Calculated properties

formula & space group & case & method & remark & result \\
\hline
Ta6W5Mo & Immm & (010) surface, 20.4 Å film & DFT (r2SCAN) & - & work function φ 4.86 eV \\
MgCo₄Ge₆(001) & I4̄2m, No. 121 & 12.9 Å thick film & SevenNet-l3i5 (machine-learned potential) & - & γ_surf 0.88 J/m^2 \\
SrMgPd₅P₂ & P4/mmm, No. 123 & Se atom occupying a P lattice site, substitution level 1/8 & PET-OMat-S (machine-learned potential) & - & ΔE_sub 0.28 eV \\
KAuC₂ & P4/mmm, No. 123 & Cd atom occupying an Au lattice site, substitution level 1/8 & AM05 & doubtful: it includes the strain energy of another functional's geometry & ΔE_sub 1.52 eV \\
KRb3Cd2Cl4Br4 & Amm2 & - & PET-OMAD-S+D3(BJ) (machine-learned potential) & - & maximum phonon frequency at Γ (simulation cell) 290.2 1/cm; formation energy referenced to the I4/mmm phases of Rb₂CdCl₂Br₂ and K₂CdCl₂Br₂ 0.562 meV/atom \\
Ni₃Ga₂Al & P3̄m1, No. 164 & - & MVS & - & theoretical energy band gap 0.00 eV \\
Ba₂MgAgAl₄ & C2/m, No. 12 & - & DFT (r2SCAN) & - & N(E) within ~0.4 eV of E_F 0.608 states/eV per atom; G_VRH 24.12 GPa; Young's modulus (Voigt–Reuss–Hill average) 60.16 GPa; formation energy referenced to the R3̄m phases of BaAgAl₂ and BaMgAl₂ 1.326 meV/atom; polycrystalline Poisson's ratio ν (Hill average) 0.247; isotropic aggregate V_P 4.378 km s⁻¹ \\
La₄InCl₅ & P1̄, No. 2 & S atom occupying a Cl lattice site (site 2 of 3), substitution level 1/20 & DFT (PBEsol) & - & ΔE_sub -0.26 eV \\
Ga₃Al₃P₅Sb & P3m1, No. 156 & - & DFT (PBEsol) & - & N(E) within ~0.4 eV of E_F 0.089 states/eV per atom \\
SnBiSbTe₄ & P2/m, No. 10 & - & r2SCAN+rVV10 & - & ΔE_f -0.22 eV atom⁻¹ \\
Ti2Pt9Ge & P4/mmm & neutral Pt vacancy (site 3 of 4), 24-atom cell & DFT (LDA) & doubtful: the average over energy may be far from the value at the Fermi level itself, and can even change the other way & N(E) within ~0.4 eV of E_F 0.513 states/eV per atom \\
Y₅PdCu₄ & P4/mmm, No. 123 & - & DFT (PBEsol) & - & N(E) within ~0.4 eV of E_F 0.726 states/eV per atom \\
CuSn₄ & P4/nbm, No. 125 & - & DFT (LDA) & - & volume per atom 23.0 Å³/atom \\
ordered Hf₀.₅Zr₀.₅Ga₃ & P4/mmm, No. 123 & neutral Ga vacancy (next to 8 Ga, 2 Hf and 2 Zr), 32-atom supercell, referenced to the pure elements & TM & doubtful: it includes the strain energy of another functional's geometry & formation energy E_f 0.82 eV \\
ZnAu₂F₈ & P2₁/c, No. 14 & Ag atom occupying a Zn lattice site, substitution level 1/4 & DFT (PBEsol) & - & total magnetization of the cell 1 Bohr magnetons; largest atomic spin magnetic moment 0.466 Bohr magnetons \\
MgMnPd6 & I4mm & (100) surface, 5.8 Å film & hybrid DFT (HSE06) & - & N(E) within ~0.2 eV of E_F 0.272 states/eV per atom; electron spin polarization in an energy window around E_F -2.15 %; largest atomic spin magnetic moment 4.500 Bohr magnetons \\
SrNi₄O₈ & R3̄m, No. 166 & Be atom occupying a Ni lattice site (site 1 of 2), substitution level 1/8 & DFT (PBEsol) & - & lattice parameter a 5.567 Å; lattice constant c 17.57 Å; mean distance between the dopant and its 6 nearest neighbours 1.858 Å; relative variation of the volume per atom -3.128 % \\
Y₃Co₂Sn₃ & P1̄, No. 2 & Bi atom occupying a Sn lattice site (3-fold site), substitution level 1/12 & HSE12 & - & N(E) within ~0.4 eV of E_F 0.396 states/eV per atom \\
Y₂O₂BrI & P4mm, No. 99 & atomically thin sheet, 1 layer thick & DFT (LDA) & - & ΔE_f -3.24 eV atom⁻¹ \\
tetragonal Nb₄N₃ & - & Ca atom occupying a Nb lattice site (5-fold site), substitution level 1/20 & hybrid DFT (HSE06) & - & ΔE_sub 0.76 eV \\
Hf₅Ge₃ & P6₃/mcm, No. 193 & Ta atom occupying a Hf lattice site (15-fold site), substitution level 1/20 & HISS & - & N(E) within ~0.4 eV of E_F 0.390 states/eV per atom \\
CrRh₃ & P6̄m2, No. 187 & Cu atom occupying a Rh lattice site (next to 3 Cr and 9 Rh), substitution level 1/27 & DFT (PBEsol) & - & ΔE_sub 0.81 eV \\
Cr₃HfTi₂N₆ & P3m1, No. 156 & neutral N vacancy (site 2 of 6), 48-atom supercell, referenced to the pure elements & r2SCAN+rVV10 & doubtful: it includes the strain energy of another functional's geometry & formation energy E_f 3.30 eV \\
CsNaMgO₂ & C2/c, No. 15 & - & DFT (LDA) & - & lowest optical phonon frequency at Γ (imaginary shown as negative) 55.87 1/cm \\